compound, symmetry, system, method, "interatomic distance d_O–Mo from the defect O, averaged over 2 adjacent Mo atoms [Å]", net spin magnetic moment [μ_B]
molybdenite (MoS2), P6_3/mmc, "complex of Nb incorporated on the Mo sublattice and O incorporated on the S sublattice, 2H polytype, lattice fixed to experiment, defect charge -1, point group Cs", DFT-r2SCAN, 2.064, 0